Computed values

Formula & Case & Theory & Remark & Result \\
\hline
clean GaP(110) slab & etch step *GaF2 + HF(g) → *GaF2-F + H (on 1 P), where F is shared with Ga (HF splitting its H-F bond; once the site has reacted with 2 HF), 1.25 nm² supercell & ωB97M-V//r2SCAN+rVV10 & not checked against measurements & E_ads of the reactant prior to reaction (more negative = stronger binding) -0.78 eV; E(product) − E(separated reactants) -1.00 eV \\
H-passivated Ge(001)-(2×1) & reaction GeH3SiH3(g) + H* → SiH3* + GeH4(g) (exchange with a surface group; the molecule's Si atom gives one of its own H atoms to the leaving group, and takes the surface's) at a surface Ge atom, 2.56 nm² supercell & HSE06-D3(BJ)//r2SCAN+rVV10 & not checked against measurements & adsorption energy before reaction, E(adsorbed) − E(separated) -0.56 eV; reaction energy from separated reactants to separated products -0.38 eV; reaction energy from separated reactants to adsorbed products, before desorption -0.66 eV; desorption energy of the gas-phase product 0.28 eV \\
(10-10) α-quartz SiO2 bearing 7.6 vicinal OH groups per nm² & etch step (*O)3SiF + H2O(g) → (*O)2SiF(OH) + *OH (H2O breaking the Si-O back bond), cell area 1.31 nm² & RPBE//r2SCAN+rVV10 & not checked against measurements & E_ads = E(surface + reactant) − E(surface) − E(reactant) -0.36 eV; E(product) − E(separated reactants) 0.05 eV; E(product) − E(separated reactants) at the best site found -0.06 eV \\
clean Si(111)-(2×2) with adatoms & reaction PH2C(CH3)3(g) → PHC(CH3)3* + H* (dissociative adsorption; PHC(CH3)3 goes to the Si rest atom and H to the Si adatom) at an adatom and the nearest rest atom (bare Si and bare Si), 1.54 nm² supercell & r2SCAN+rVV10 & not checked against measurements; the path was followed in a higher electronic state; the surface has already gained unpaired spins & adsorption energy before reaction, E(adsorbed) − E(separated) -1.19 eV \\
H-covered 4H-SiC(000-1) with one adatom bound to each topmost C & etch step (*Si)3CH + HF(g) → (*Si)3CF + H2(g) (HF replacing H), cell area 0.98 nm² & RPBE//r2SCAN+rVV10 & not checked against measurements; on the hexagonally stacked one of this polytype's two terraces & E_ads = E(surface + reactant) − E(surface) − E(reactant) 0.02 eV; reaction energy from separated reactants to separated products 1.43 eV; reaction energy from separated reactants to adsorbed products 1.44 eV; desorption energy E_des of the volatile product -0.01 eV \\
β-Si3N4(0001) with 6.0 NH2 and 6.0 NH per nm² & reaction Al-N-H* + Si2Cl6 → Al-N-Si(SiCl3)Cl2* + HCl (next cycle's ligand exchange; following N-H* + AlMe3 → N-AlMe2* + CH4 and then N-AlMe2* + NH3 → N-AlMe(NH2)* + CH4 and then N-AlMe(NH2)* + NH3 → N-Al(NH2)2* + CH4; the grafted Al is bonded to one N and two NH2 of the surface; SiCl3 = trichlorosilyl), 1.50 nm² cell & HSE06-D3(BJ)//r2SCAN+rVV10 & not checked against measurements & E(pre-reaction complex) − E(surface) − E(gas-phase reactant) -1.88 eV; reaction energy from separated reactants to separated products -0.61 eV; reaction energy at the best site found, after byproduct desorption and relative to the separated reactants -1.11 eV; reaction energy from isolated reactants to adsorbed products (before desorption) -1.63 eV; E_des of the gas-phase product 1.01 eV \\
a-HfF4 & ligand transfer F* + SiCl(CH3)3 → Cl* + SiF(CH3)3, which hands Cl to a top Hf atom (originally bonded to 6 F), 1.39 nm² supercell & HSE06-D3(BJ)//r2SCAN+rVV10 & not checked against measurements; one site of one small amorphous model & E_ads of the reactant prior to reaction (more negative = stronger binding) -0.84 eV; reaction energy from the separated reactants to the separated products -0.20 eV; reaction energy from the separated reactants to the adsorbed products, before desorption -1.14 eV; desorption energy of the volatile product 0.94 eV \\
bare Pd(111) surface & reaction WCl5 → WCl4* + Cl* (dissociative adsorption), 1.05 nm² supercell & RPBE//r2SCAN+rVV10 & not checked against measurements; its electronic state is in doubt & adsorption energy before reaction, E(adsorbed) − E(separated) -0.70 eV; energy of the product relative to the separated reactants -0.58 eV; E(product, best site found) − E(separated reactants) -1.02 eV \\